Calculated properties

Crystal & Symmetry & System & experimental value & Method & Remark & Result \\
\hline
AgAuCu$_{3}$In & P$\bar{3}$m1 & P$\bar{3}$m1 site ordering, fraction of unlike pairs = 0% & - & PBEsol & - & D(E) averaged from about 0.4 eV below to about 0.4 eV above E$_{F}$ 0.297 states/eV per atom; ΔE relative to the P3m1 configuration 25.43 meV/atom \\
Sr3RuFe2O9 & P-3m1 & +0.5% biaxial strain in the (11-20) plane & - & PBEsol & - & D(E) averaged from about 0.4 eV below to about 0.4 eV above E$_{F}$ 0.393 states/eV per atom; DOS spin polarization near E$_{F}$ 24.78 %; maximum local spin moment 2.796 Bohr magnetons; elastic strain energy 0.485 meV/atom; ⟨σ$_{∥}$⟩ (tension positive) 1.563 GPa \\
Fe$_{8}$Al$_{2}$Si & C2/m & alternating spin-up and spin-down (010) planes & - & r2SCAN & - & D(E) averaged from about 0.4 eV below to about 0.4 eV above E$_{F}$ 0.839 states/eV per atom; maximum local spin moment 2.212 Bohr magnetons \\
Ag$_{2}$B & Immm & pressurized to 4 GPa & - & PBEsol & - & D(E) averaged from about 0.4 eV below to about 0.4 eV above E$_{F}$ 0.408 states/eV per atom \\
TiNb$_{2}$WCo$_{2}$ & I4mm & (001) biaxial strain, ε = +1.5% & - & r2SCAN & - & D(E) averaged from about 0.4 eV below to about 0.4 eV above E$_{F}$ 1.058 states/eV per atom; elastic strain energy 8.097 meV/atom; ⟨σ$_{∥}$⟩ (tension positive) 5.779 GPa \\
simple hexagonal silicon & P6/mmm & relaxed from Cmcm & - & r2SCAN & - & D(E) averaged from about 0.4 eV below to about 0.4 eV above E$_{F}$ 0.367 states/eV per atom; energy per atom referenced to the P6/mmm structure 2.42 meV/atom \\
Co$_{6}$PdGe$_{4}$ & P3m1 & - & - & PBEsol & - & D(E) averaged from about 0.4 eV below to about 0.4 eV above E$_{F}$ 1.059 states/eV per atom; DOS spin polarization near E$_{F}$ -34.18 %; shear modulus (VRH average) 45.91 GPa; E$_{Hill}$ 126.7 GPa; C$_{11}$ 281.5 GPa; C$_{12}$ 183.1 GPa \\
Ni$_{2}$AuCuIn$_{8}$ & P422 & shear strain of +2.25% between the [001] and [110] directions & - & r2SCAN+SOC & - & D(E) averaged from about 0.4 eV below to about 0.4 eV above E$_{F}$ 0.404 states/eV per atom \\
Zr$_{5}$PtFe$_{4}$ & P4/mmm & ferromagnetic & - & rMS-RPBEl & - & D(E) averaged from about 0.4 eV below to about 0.4 eV above E$_{F}$ 0.666 states/eV per atom; DOS spin polarization near E$_{F}$ 22.40 %; maximum local spin moment 1.323 Bohr magnetons \\
CuSnSi$_{2}$O$_{6}$ & R$\bar{3}$ & - & - & r2SCAN+rVV10 & - & D(E) averaged from about 0.4 eV below to about 0.4 eV above E$_{F}$ 0.241 states/eV per atom \\
SnPt$_{2}$MoS$_{8}$ & P2/m & - & - & r2SCAN+rVV10 & - & D(E) averaged from about 0.4 eV below to about 0.4 eV above E$_{F}$ 0.273 states/eV per atom \\
CuGa$_{2}$Te$_{4}$ & Fmm2 & - & - & HSE06 & - & D(E) averaged from about 0.4 eV below to about 0.4 eV above E$_{F}$ 0.385 states/eV per atom \\
triiron boride & Pnma & under uniaxial strain of +0.5% in the [001] direction & - & r2SCAN & - & D(E) averaged from about 0.4 eV below to about 0.4 eV above E$_{F}$ 0.557 states/eV per atom; DOS spin polarization near E$_{F}$ -45.93 %; maximum local spin moment 2.574 Bohr magnetons \\
TaAlW$_{2}$Mo$_{2}$ & I4/mmm & - & - & LDA & - & D(E) averaged from about 0.4 eV below to about 0.4 eV above E$_{F}$ 0.849 states/eV per atom \\
SrLaCu$_{2}$Ge$_{12}$ & I4/mmm & (100) biaxial strain, ε = -1% & - & GAM & - & D(E) averaged from about 0.4 eV below to about 0.4 eV above E$_{F}$ 0.425 states/eV per atom \\
Ga$_{2}$AlNAs$_{2}$ & P3m1 & - & - & r2SCAN+D4 & - & D(E) averaged from about 0.4 eV below to about 0.4 eV above E$_{F}$ 0.079 states/eV per atom \\
MoNi$_{9}$As$_{2}$ & P4/mmm & +3.6% (110) biaxial strain, out-of-plane dimension fixed & - & PBEsol & - & D(E) averaged from about 0.4 eV below to about 0.4 eV above E$_{F}$ 1.090 states/eV per atom; elastic strain energy 38.04 meV/atom; ⟨σ$_{∥}$⟩ (tension positive) 13.84 GPa \\
La$_{3}$Cu$_{4}$Sn$_{4}$ & I$\bar{4}$3m & in the La$_{3}$Cu$_{4}$Ga$_{4}$ lattice & - & OFR2 & - & D(E) averaged from about 0.4 eV below to about 0.4 eV above E$_{F}$ 0.581 states/eV per atom \\
LaZnSb & P6$_{3}$/mmc & - & - & mBEEF & - & D(E) averaged from about 0.4 eV below to about 0.4 eV above E$_{F}$ 0.509 states/eV per atom \\
Cu$_{3}$Fe$_{7}$Ni$_{2}$Pd$_{2}$ & P4mm & - & - & HSE06 & - & D(E) averaged from about 0.4 eV below to about 0.4 eV above E$_{F}$ 0.411 states/eV per atom; DOS spin polarization near E$_{F}$ -48.68 %; maximum local spin moment 3.278 Bohr magnetons \\
4Hb-tantalum disulfide & - & under uniaxial strain of +3% in the [1$\bar{1}$00] direction & - & r2SCAN+rVV10 & - & D(E) averaged from about 0.4 eV below to about 0.4 eV above E$_{F}$ 0.517 states/eV per atom \\
Sr2Fe2O5 & Pbcm & +1.6% uniaxial strain along [010], other dimensions held & unstrained Sr2Fe2O5 (Pnma): ordered moment = 4.5 μB (for Fe, 77 K) & r2SCAN & - & D(E) averaged from about 0.4 eV below to about 0.4 eV above E$_{F}$ 0.170 states/eV per atom; DOS spin polarization near E$_{F}$ -67.31 %; maximum local spin moment 3.817 Bohr magnetons; elastic strain energy 1.745 meV/atom; σ$_{uniaxial}$ (tensile > 0) 2.247 GPa \\
ordered Hf$_{0.5}$Ti$_{0.5}$Ag$_{5}$ & I4/mmm & +1% strain along the [001] axis, no transverse cell relaxation & - & PBEsol & - & D(E) averaged from about 0.4 eV below to about 0.4 eV above E$_{F}$ 0.564 states/eV per atom; elastic strain energy 0.882 meV/atom; σ$_{uniaxial}$ (tensile > 0) 1.523 GPa \\
TiNbMoCu & Pmmm & (001) biaxial strain, ε = +0.5% & - & PBEsol & - & D(E) averaged from about 0.4 eV below to about 0.4 eV above E$_{F}$ 0.866 states/eV per atom; elastic strain energy 0.526 meV/atom; ⟨σ$_{∥}$⟩ (tension positive) 1.272 GPa \\
SrY$_{2}$S$_{3}$ & P$\bar{3}$m1 & initial structure: P$\bar{3}$m1, variant 1 & - & WC & - & D(E) averaged from about 0.4 eV below to about 0.4 eV above E$_{F}$ 0.359 states/eV per atom \\
NiSeO & P2$_{1}$3 & - & - & r2SCAN & - & D(E) averaged from about 0.4 eV below to about 0.4 eV above E$_{F}$ 0.644 states/eV per atom \\
In$_{7}$Ge$_{5}$ & Pmm2 & - & - & vdW-DF3-opt1 & - & D(E) averaged from about 0.4 eV below to about 0.4 eV above E$_{F}$ 0.430 states/eV per atom \\
Sr4Mg4Ga3Sn & Pm & - & - & LDA & - & D(E) averaged from about 0.4 eV below to about 0.4 eV above E$_{F}$ 0.609 states/eV per atom \\
InYSe$_{2}$ & Cmme & - & - & HSE06 & - & D(E) averaged from about 0.4 eV below to about 0.4 eV above E$_{F}$ 0.104 states/eV per atom \\
CoIn3 & P42/mnm & +2.25% uniaxial strain along [110], other dimensions held & - & r2SCAN & doubtful: the average over energy may be far from the value at the Fermi level itself, and can even change the other way & D(E) averaged from about 0.4 eV below to about 0.4 eV above E$_{F}$ 0.433 states/eV per atom \\
Zn$_{9}$Se$_{8}$ & Fm$\bar{3}$m & - & - & HSE06 & - & D(E) averaged from about 0.4 eV below to about 0.4 eV above E$_{F}$ 0.133 states/eV per atom \\
TaCr$_{3}$S$_{8}$ & R$\bar{3}$m & magnetic configuration: parallel & - & mBEEF & - & D(E) averaged from about 0.4 eV below to about 0.4 eV above E$_{F}$ 0.487 states/eV per atom; DOS spin polarization near E$_{F}$ 67.50 %; maximum local spin moment 2.897 Bohr magnetons \\